According to r²SCAN, Li₂GeF₆ [P321] has a bulk modulus B0 of 50 GPa.
According to r²SCAN, LiZnP [F-43m] has an elastic constant C11 of 139 GPa, an elastic constant C12 of 35.6 GPa and an elastic constant C44 of 61.4 GPa.
According to r2SCAN+rVV10, AgTlKCl₆ [C2] has a Vzz(K) of -0.55 ×10²¹ V/m², an EFG asymmetry (K) of 0.34, an absolute value of the nuclear quadrupole coupling constant of potassium of 0.802 MHz, a highest nuclear quadrupole resonance frequency of potassium of 0.408 MHz, a Vzz(Tl) of 14.2 ×10²¹ V/m² and an EFG asymmetry (Tl) of 0.84.
According to r2SCAN+rVV10, C₁₂H₁₁Cl₂N₅O₂ [P1̄] has a mh* along a of 2.9 m_e.
At the r2SCAN+rVV10 level, Pd₄Sr₃Sb₄ [Immm] shows a density of states at the Fermi level with spin-orbit coupling of 0.41 per eV per atom.
As measured, SnCa2S4 (orthorhombic) has a band gap of 2.32 eV. At the HSE level, SnCa₂S₄ [Cmmm] shows a calculated bandgap energy of 2.06 eV.
According to r²SCAN, IrRhFe₆ [P4/mmm] has a bare conduction-electron plasma energy Ep of 5.27 eV, an energy of the lowest-lying plasmon of 15.69 eV, a plasmonic FOM (−Re ε/Im ε) at 633 nm of 0.19, a total solar absorptance of an opaque surface of 38 %, a luminous transmittance of a 10 nm thick film of 21 % and a hyperbolic spectral bandwidth Δ(ħω) of 0.00 eV.
According to r2SCAN+rVV10, GdPo [P6̄m2] has a site-resolved magnetic moment (Gd) of 7.42 μ_B and a site-resolved magnetic moment (Po) of -0.06 μ_B.
According to r²SCAN, PtPdMg₄Si₂ [P6̄m2] has an E_f of -0.55 eV per atom.
At the r²SCAN level, Ga₂Au₈Ag [C2/m] shows a first-neighbor distance r(Au–Ga) of 2.60 Å and a first-neighbor distance r(Ag–Au) of 2.86 Å.
At the r²SCAN level, In₃ScCa₂ [Cmmm] shows an absorption cross section per unit volume of a small sphere in water from 400 to 700 nm of 17 μm²/μm³ and an absorption cross section per unit volume of a small sphere in water from 700 to 1350 nm of 6.3 μm²/μm³.
At the r²SCAN level, PtPd₃Ca₂Si₄ [P4̄m2] shows a CIELAB lightness L* of 85, a colour parameter a* of -3, a CIE b* of 15 and a C* of 15.